DFT results

Compound	Functional	Remark	Base-10 logarithm of the doping limit per cm³
germanium containing 10^20.35 gallium atoms per cm³, grown in a 10^−1 bar hydrogen atmosphere at 650 °C and then heat-treated at 300 °C	VASP (PBEsol with hybrid band edges)	in holes, at the solubility limit	20.44